r²SCAN on r²SCAN+rVV10 geometries gives a free-standing ZrO2 slab (parent phase: antipolar orthorhombic Pbca, orientation: (100), cation layers: 6) (indexed with a = 10.1 Å, b = 5.3 Å, c = 5.1 Å, O adatoms in a peroxo configuration, 1 per 27 Å² cell on each face) (remark: not checked against measurements) a surface energy (mean of both faces, relative to the crystal and free O2 at 0 K) of 1.9 J/m2, an energy relative to the bulk monoclinic (P21/c) phase and free O2 at 0 K of 580.2 meV per cation, an energy of the crystal that it was cut from relative to the bulk monoclinic (P21/c) phase of 39.8 meV per cation, an energy change from the bare film (per O added as a peroxide, taking up O2, negative if favorable) of 0.105 eV and a magnitude of the difference between its faces' vacuum levels of 0.00 eV.
one-shot HSE06 on r²SCAN+rVV10 orbitals and geometries gives a free-standing (110) film of 8 cation layers cut from monoclinic (P21/c) HfO2 (with 2 H2O taken up on each face per 38 Å² cell) (remark: the same calculation in r2SCAN+rVV10 missed its lab check) a surface energy (mean of both faces, relative to the crystal and free H2O at 0 K) of 0.2 J/m2 and an energy change from the bare film (per H2O taken up, negative if favorable) of -1.576 eV.
r²SCAN+rVV10 predicts that a free-standing (001) film of 6 cation layers cut from monoclinic (P21/c) Hf0.5Zr0.5O2 (Hf and Zr in alternate planes, with 2 NH3 taken up on each face per 27 Å² cell) (remark: not checked against measurements) has a surface energy (mean of both faces, relative to the crystal and free NH3 at 0 K) of 0.4 J/m2, an energy relative to the bulk monoclinic (P21/c) phase and free NH3 at 0 K of 120.5 meV per cation, an energy of the crystal that it was cut from relative to the bulk monoclinic (P21/c) phase of 0.4 meV per cation and an energy change from the bare film (per NH3 taken up, negative if favorable) of -1.237 eV.